isolated neutral N–P diatomic system, lowest electronic state found, spin-unrestricted by scalar-relativistic r2SCAN -> ⟨S^2⟩ at 0.1 Å separation 6.00, ⟨S^2⟩ at 0.125 Å separation 2.00, ⟨S^2⟩ at 0.15 Å separation 2.00, ⟨S^2⟩ at 0.2 Å separation 2.01, ⟨S^2⟩ at 0.25 Å separation 2.01, ⟨S^2⟩ at 0.3 Å separation 2.01
isolated neutral N–Os diatomic system, lowest electronic state found, spin-unrestricted by scalar-relativistic r2SCAN -> ⟨S^2⟩ at 1.1 Å separation 0.75, ⟨S^2⟩ at 1.2 Å separation 0.75, ⟨S^2⟩ at 1.3 Å separation 0.76, ⟨S^2⟩ at 1.4 Å separation 0.76, ⟨S^2⟩ at 1.5 Å separation 0.77